Simulation summary

Within r2SCAN, niobium cobalt palladium antimonide (Nb8Co2PdSb4) (I-42m) is found to have a density of states at the Fermi level with spin-orbit coupling of 0.73 per eV per atom.

La2Mg12Pt7 intermetallic (P-6) was studied in r2SCAN, where its density of states at the Fermi level with spin-orbit coupling equals 0.40 per eV per atom and its atomization energy per atom with SOC equals 3.84 eV/atom.

Ca3Au2Ge (Cmmm) was studied in r2SCAN, where its density of states at the Fermi level with spin-orbit coupling equals 0.43 per eV per atom.

BaMgIr intermetallic (P4/nmm) was studied in r2SCAN, where its density of states at the Fermi level with spin-orbit coupling equals 0.55 per eV per atom.